First-principles data

unfunctionalized ZrN(100), ordered monolayer of the carboxylic acid C7H6O2 (R-COOH → RCOO* + ½ H2, R = phenyl), surface density 3.82 molecules per nm², 2 in each cell / rev-vdW-DF2 / average number of bonds between adsorbate and surface, Nb: 2 per molecule / mean d(O_mol–Zr_surf): 2.20 Å
m-ZrO2, complex of carbon substituting for oxygen and titanium substituting for zirconium (CO–TiZr), q = +4, 3-coordinate O site, point group C1 / r2SCAN (remark: the structure may be metastable in r2SCAN) / mean C–O distance (defect C to 2 O neighbours): 1.281 Å / total magnetic moment (spin contribution): 0 μ_B
amorphous Ga2O3, Ga atom (bonded to 4 O; 3.39 Å from the defect) at interstitial H (charge -1; as H on metal; nearest metals Ga at 1.7 Å, Ga at 1.9 Å, Ga at 2.8 Å, Ga at 3.2 Å and Ga at 3.3 Å) / LAK on r2SCAN geometries (remark: such values missed their lab check; a learned potential made the glass; usually not the lowest form at this charge) / ⁷¹Ga quadrupole coupling C_Q (eQV_zz/h): -15.1 MHz
cubic CoSi2 in Fm-3m, indium substituting for cobalt (InCo), Δμi ≤ 0 and vacancy E_f ≥ 0 as the only bounds on the rich limits, no limits from other compounds / PBEsol on r2SCAN geometries (remark: not checked against measurements) / dissolution energy of In from bulk In (Co-rich): 4.17 eV / dissolution energy of In from bulk In (Si-rich): 2.43 eV
fluorinated monoclinic HfO2(-111), with 18.3 F per nm², surface Hf atom (bonded to 3 O and 4 F, and to O of the adsorbate; 2.1 Å below the adsorbate-free surface's top heavy atom) beside intact adsorbed EtCOOH, coverage 0.76 per nm² / HSE06 ΔSCF on r2SCAN+rVV10 geometries (remark: its lab check passed, but had no case like this; the surface is metastable, as it has a lower form; its calibration, in a metal, may not carry over; a bond of the surface opens; less sure for a transition metal in a compound) / binding energy Eb of the hafnium 4f7/2 level with respect to the vacuum level of the surface without adsorbates (calibrated to one measured line): 25.01 eV
cubic Al in Fm-3m, Ru–Ru solute pair (both atoms on Al lattice sites), supercell size: 108 sites / RPBE on rescaled r2SCAN geometries (remark: not checked against measurements; the interaction reaches far, so further shells and periodic images may matter; may not be converged with the k-mesh; only an order of magnitude, with no vibrational entropy) / base-10 logarithm of the mass-action constant for pair formation at 100 °C (dilute solution, concentrations per host atom): 2.2 / base-10 logarithm of the mass-action constant for pair formation at 400 °C (dilute solution, concentrations per host atom): 1.8
the reaction Ru(cyclo[CH2CHCHCHCHCH])(C6H6)* → Ru(C6H6)* + cyclo[CH2CHCHCHCHCH]* on Al/Ru-terminated RuAl(110) / harmonic transition-state theory on r2SCAN+rVV10//rev-vdW-DF2 (remark: the same calculation in rev-vdW-DF2 missed its lab check on barriers; the slab's lower magnetic state isn't used) / lg(k_rev/s⁻¹) at 300 °C, site-normalised, unit coverages: -1.0
InF3(01-12), ligand transfer F* + AlH(CH3)2 → H* + AlF(CH3)2, which hands H to a top In atom (originally bonded to 6 F), 1.17 nm² cell / ωB97M-V//r2SCAN+rVV10 (remark: r2SCAN+rVV10 missed its lab check on barriers; no saddle was found; the barrier from the intact adsorbed state is unknown) / maximum energy climb along the path through desorption, from any state to a later one: 1.92 eV